According to LAK on r2SCAN geometries, an O atom (bonded to 2 In and 2 Ga; 3.41 Å from the defect) at interstitial H (charge -1; as a hydroxyl; nearest metals Ga at 2.5 Å, In at 2.7 Å, Ga at 3.2 Å, In at 3.2 Å and Ga at 3.5 Å) in amorphous 2:2:1 indium-gallium-zinc oxide (remark: such values missed their lab check; a learned potential made the glass; it may ionize in a larger cell; metals trap two of the electrons, and in HSE06 such forms are almost never as stable as charge +1; includes a lasting rearrangement of the glass) has a NQCC C_Q for ¹⁷O of 2.63 MHz.
According to hybrid DFT (HSE06), a +2 charged peroxide defect (self-trapped holes) in amorphous indium gallium zinc oxide (In:Ga:Zn = 2:1:2) (on atoms within a few angstroms of one oxygen site at the valence band top, originally bonded to zinc at 1.85 and 1.90 Å and indium at 2.11 Å) (remark: a learned potential made the glass; not checked against measurements, and a related check on crystals missed; one site in one model) has a charge-state transition level (2+/0) under the CBM of 1.22 eV and a charge-state transition level (2+/0) referenced to the VBM of 1.15 eV.